r2SCAN predicts that GaSCl (space group P213) has a shear modulus of 7 GPa and a Young's modulus of 16 GPa.

r2SCAN gives PbP2N4 (space group Ama2) a shear modulus of 85 GPa.